Calculations on CsCrS2 in Immm (no spin) with TM (remark: doubtful: it includes the strain energy of another functional's geometry) yield an energy relative to the FM-initialized state of -159.8 meV per Cr atom. Calculations on Si in Pm-3m (+2.25% biaxial strain in the (001) plane, other dimensions held) with PBEsol yield a calculated E_gap of 0.0 eV. In the lab, unstrained Si (adamantine, Fd-3m) shows a band gap of 1.12 eV (300 K). With PBEsol, we obtain for ordered Ge0.75Si0.25 in No. 12 (uniaxial [100] strain of +1%) a calculated E_gap of 0.3 eV. With r²SCAN+D3(BJ), we obtain for Ge2Sn3S6Se4 in No. 156 a cell volume per atom of 23 A^3/atom. Calculations on WMo2S5Te in No. 156 with rev-vdW-DF2 (remark: without LO-TO splitting) yield a top zone-centre optical mode of 450 cm-1. Calculations on W4Mo3 in No. 166 with SCAN+rVV10 yield a calculated E_gap of 0.0 eV. Calculations on Mg3ZnSe2Te2 in No. 160 with PET-OMat-S (machine-learned potential) yield a cell volume per atom of 29 A^3/atom. Calculations on Nb4MnCrB4 in P4/m with r²SCAN yield a density of 7.661 g cm⁻³, an average nearest-neighbor distance of 2.169 angstrom, an a-axis length of 5.893 angstrom, a c of 3.257 angstrom and a mean distance d_avg of the 12 nearest atoms from the Mn site of 2.601 angstrom. Calculations on TeSe in No. 1 with HSE06+D3 yield an a-axis length of 4.434 angstrom, a unit cell dimension b of 4.518 angstrom, a c of 10.70 angstrom, a density of 5.444 g cm⁻³, an average nearest-neighbor distance of 2.508 angstrom and a d_min(Se–first shell) of 2.377 angstrom. Calculations on NaBrF6 in No. 166 with PBEsol (remark: doubtful) yield a CBM effective mass of 1.83 m_0. Calculations on Nb4WSe10 in No. 160 (ε_biax = +3% in the (0001) plane) with r²SCAN+rVV10 yield an a-axis length of 3.534 angstrom, a c of 94.97 angstrom, a density of 6.523 g cm⁻³, an average nearest-neighbor distance of 2.610 angstrom, a d_min(W–first shell) of 2.583 angstrom and a longest W bond length in the first coordination shell of 2.586 angstrom. With HSE12, we obtain for Hf2TaW6 in No. 12 (constrained to the Ti2TaW6 lattice) a DOS within ~0.2 eV of EF of 0.521 states/eV per atom.